First-principles data

OH-terminated α-cristobalite SiO₂(101) with 4.9 single Si-OH groups per nm², band of the Hf-O stretch of OH bonded to Hf (one mode per cell) at the reacting site before the step Hf-O-H* + Ti(OMe)4 → Hf-O-Ti(OMe)3* + MeOH (earlier: HfCl4 binds at O-H and loses Cl as HCl, then H2O replaces the grafted group's Cl with OH, releasing HCl (three times)), 1.6 nm² cell; GGA-PBEsol (remark: not checked against measurements; less sure, as it couples to atoms that were held; rough, from few k-points); sum of the two in-plane components of the infrared intensity per cell: 180 km/mol
β-phase Si₃N₄ (0001) surface with areal densities of 6.0 NH₂/nm² and 6.0 NH/nm², band of the Si-N stretch of NH2 bonded to Si (mixed with the motion of the slab's own bonds; 7 modes per cell) at the reacting site before the step N-H* + HfI4 → N-HfI3* + HI, 1.5 nm² cell; GGA-PBEsol (remark: not checked against measurements; rough, from few k-points); sum of the two in-plane components of the infrared intensity per cell: 360 km/mol
hydroxylated monoclinic HfO2(001), with 7.6 bridging OH per nm², band of the antisymmetric Hf-O stretch of OH bonded to two Hf (mixed with the symmetric Hf-O stretch of OH bonded to two Hf; 2 modes per cell) at the reacting site before the step O-H* + HfCl4 → O-HfCl3* + HCl, 1.1 nm² cell; r2SCAN+rVV10 (remark: not checked against measurements; less sure, as it couples to atoms that were held); out-of-plane IR intensity per cell: 8.1 km/mol
pristine Ru(0001) slab, band of the skeletal bend at C bonded to O and Ru (mixed with the skeletal bend at Ru bonded to C and 9 Ru; 2 modes per cell) at the reacting site after the step W(CO)6 → W(CO)5* + CO*, 1.0 nm² cell; rev-vdW-DF2 (remark: not checked against measurements; the product may have lower forms); out-of-plane IR intensity per cell: 0.1 km/mol
a-InGaZnO₄ terminated by OH at an areal density of 6.9 nm⁻², band of the rock of CH3 bonded to Si (mixed with the antisymmetric Si-C stretch of CH3 bonded to Si; the 3rd highest in wavenumber of 3 such; one mode per cell) at the reacting site before the step O-H* + O-SiMe2(NMe2)* → (O)2SiMe2* + HNMe2 (earlier: SiMe2(NMe2)2 binds at O-H and loses NMe2 as HNMe2), 1.2 nm² cell; r2SCAN+rVV10 (remark: not checked against measurements; one small patch, and a learned potential made the glass); out-of-plane IR intensity per cell: 0.6 km/mol